{"formula": "BaSnHfZrO₆", "sg": "Fmm2", "xc": "PBEsol", "effective mass of electrons [m0]": 0.79}
{"formula": "GeBiSbTe₄", "sg": "R3m", "xc": "PBEsol", "effective mass of electrons [m0]": 0.11}
{"formula": "V4MoWO16", "sg": "C2", "xc": "PBEsol", "remark": "doubtful: it relaxed to a cell whose proportions differ from the given one's by over 8%", "effective mass of electrons [m0]": 0.83}
{"formula": "YScAl₂O₆", "sg": "R32", "xc": "RPBE", "effective mass of electrons [m0]": 2.66}
{"formula": "ordered Mg₀.₅Cd₀.₅In₂O₄", "sg": "F4̄3m", "xc": "PBEsol", "effective mass of electrons [m0]": 0.19}
{"formula": "ordered Sc₀.₂₅In₀.₅Al₀.₂₅N", "sg": "Pmmm", "xc": "PBEsol", "effective mass of electrons [m0]": 0.14}
{"formula": "BiSbSTe₂", "sg": "R3m", "case": "2D form, layer count 1", "xc": "PBE+D3", "effective mass of electrons [m0]": 0.10}
{"formula": "BiSbSe₂Te", "sg": "R3m", "xc": "PBEsol+D3", "effective mass of electrons [m0]": 0.12}